Calculated properties

* rhombohedral Bi2CuLiS6 (R3): DFT (PBEsol) E_form -0.19 eV/atom
* rock-salt copper monochloride: GFN1-xTB (tight binding) energy relative to wurtzite 45.43 meV per atom
* orthorhombic TaMo2TiS8 (Pmm2): LDA+U density of states within about 0.4 eV of the Fermi energy 0.422 states/eV per atom
* rhombohedral HfGe5N8 (R-3m): DFT-LDA average electron effective mass 0.21 m₀
* monoclinic Ta2PdS2Se4 (C2/m): PBE+D3(BJ) E_form -0.76 eV/atom
* monoclinic Mn2Cd2SeTe3 (Cm), +4.5% biaxial strain in the (001) plane, other dimensions held: DFT (PBEsol) average distance from each atom to its closest neighbor 2.704 angstrom, minimum first-shell distance around Cd 2.708 angstrom, longest center-to-vertex distance in the Cd coordination polyhedron 2.898 angstrom
* WMoTe4 (P21/m), +0.8% biaxial strain in the (001) plane: r2SCAN meta-GGA density of states within about 0.4 eV of the Fermi energy 0.294 states/eV per atom
* trigonal Mo4ZrRuN6 (P3m1): MACE-MPA-0 (machine-learned potential) E_form -0.35 eV/atom
* WZ aluminium arsenide: DFT (PBE) calculated minimum direct band gap 1.679 eV [observed: AlAs (phase not stated): smallest direct gap 3.13 eV (4 K)]
* monoclinic SnTiSr2O6 (C2/m): DFT-LDA average volume per atom 12.3 Å³/atom
* HfGeSi (Fdd2), at 1.5 GPa: CHGNet 0.3.0 (machine-learned potential) average volume per atom 17.0 Å³/atom
* BiSbTe3, nanosheet, -1% biaxial strain in its plane: PBE0@PBE (remark: doubtful: the step to a band edge, which was taken from another method's bands, may not hold here) ionization energy 5.43 eV
* cubic GeTe (Fm-3m), +1.5% biaxial strain in the (001) plane: DFT (PBEsol) average of the two in-plane principal stresses (tension taken as positive) 2.304 GPa
* hexagonal elemental antimony (Sb) (P63/mmc): DFT (PBE) (remark: doubtful: it includes the strain energy of another functional's geometry) structural energy difference relative to the Pm-3m form 248.7 meV per atom
* trigonal WNbS2Te2 (P3m1): PBE+D3(BJ) (remark: without LO-TO splitting) maximum zone-center phonon frequency (no LO-TO splitting) 376 1/cm
* cubic disilver selenide (Ag2Se) (Fm-3m), +2.4% biaxial strain in the (001) plane, other dimensions held: PET-OMAD-S (machine-learned potential) (remark: without LO-TO splitting) maximum zone-center phonon frequency (no LO-TO splitting) 65 1/cm